DFT results

Q: What does r²SCAN+rVV10 give for rhombohedral KSiBO$_4$ (R$\bar{3}$m)?
A: The formation energy is -2.76 eV/atom.